Simulation summary

Calculations on conduction electrons in BaSrTe4 (P4/nbm) with r2SCAN+SOC (remark: The undoped crystal's own electrons and holes change the coefficient by 10 μV/K or more up to 10¹⁸ per cm³ at 600 K and up to 10¹⁹ at 900 K, and the second set's often at heavier doping and lower temperature too. Those values hang on the gap, and on giving electrons and holes the same relaxation time. r2SCAN usually makes a gap too narrow. HSE06 gives these bands a gap of 0.94 eV) yield a peak τ-scaled power factor σS²/τ at room temperature of 36 ×10¹⁰ W/(m K² s), a peak τ-scaled power factor σS²/τ at 600 K of 94 ×10¹⁰ W/(m K² s) and a peak τ-scaled power factor σS²/τ at 900 K of 130 ×10¹⁰ W/(m K² s).
Calculations on conduction electrons in P (elemental phosphorus) (P-3m1) with HSE06+SOC yield a peak relaxation-time-normalized power factor at room temperature with S at least 100 μV K⁻¹ in absolute value of 20 ×10¹⁰ W/(m K² s) and a peak relaxation-time-normalized power factor at 600 K with S at least 100 μV K⁻¹ in absolute value of 76 ×10¹⁰ W/(m K² s).
With HSE06+SOC, we obtain for holes in alpha-RuP4 (P21/c) a peak τ-scaled power factor σS²/τ at room temperature of 23 ×10¹⁰ W/(m K² s), a peak τ-scaled power factor σS²/τ at 600 K of 59 ×10¹⁰ W/(m K² s) and a peak τ-scaled power factor σS²/τ at 900 K of 86 ×10¹⁰ W/(m K² s).
Calculations on holes in GaAl2Sb3 (Cc) with r2SCAN+SOC (remark: The undoped crystal's own electrons and holes change the coefficient by 10 μV/K or more up to 10¹⁸ per cm³ at 900 K, and the second set's often at heavier doping and lower temperature too. Those values hang on the gap, and on giving electrons and holes the same relaxation time. r2SCAN usually makes a gap too narrow. HSE06 gives these bands a gap of 1.35 eV) yield a peak relaxation-time-normalized power factor at 600 K with S at least 100 μV K⁻¹ in absolute value of 16 ×10¹⁰ W/(m K² s) and a peak relaxation-time-normalized power factor at 900 K with S at least 100 μV K⁻¹ in absolute value of 33 ×10¹⁰ W/(m K² s).